compound; system; method; remark; result
single-silanol-terminated (101) surface of α-cristobalite SiO₂ with a hydroxyl density of 4.9 nm⁻²; etch step (*CH2)SiF3 + HCl(g) → *CH3 + SiClF3(g) (HCl breaking the last Si-C back bond), 1.63 nm² slab model; r2SCAN+rVV10; -; "calculated E_g of the thin slab before reaction, surface states included 6.72 eV; calculated gap between the highest occupied and lowest unoccupied levels of the thin slab at the TS, including surface states 6.47 eV; calculated thin-slab E_gap incl. surface states after reaction and desorption of any volatile product 6.63 eV"
silicon (100) surface in the 2×1 reconstruction with one hydrogen atom at each end of every dimer; "etch step (*Si)2(*SiH)SiH + F2(g) → (*Si)2SiHF + *SiHF (F2 breaking the Si-Si dimer bond; doped with As; As in place of a subsurface Si, two bonds from the site), 1.18 nm² slab model"; r2SCAN+rVV10; "a state is metallic, and so sensitive to the k-mesh; its k-points omit Γ, so the gap may be too wide"; calculated E_g of the thin slab before reaction, surface states included 0.00 eV
Ge(100)-(2×1), with one H on each dimer atom; "etch step (*Ge)2GeCl2 → the surface without it + GeCl2(g) (GeCl2 leaving; once the site has reacted with 1 HCl), 1.28 nm² cell"; HSE06-D3(BJ)//r2SCAN+rVV10; its k-points omit Γ, so the gap may be too wide; "calculated E_g of the thin slab before reaction, surface states included 1.85 eV; highest occupied orbital energy of the initial slab on the absolute vacuum scale -5.44 eV; vacuum-aligned LUMO level of the starting slab -3.59 eV; calculated thin-slab E_gap incl. surface states after reaction and desorption of any volatile product 0.72 eV; vacuum-aligned highest occupied level of the product slab, free of gaseous products -5.23 eV; slab LUMO energy vs. vacuum after reaction, with any gas-phase product removed -4.51 eV"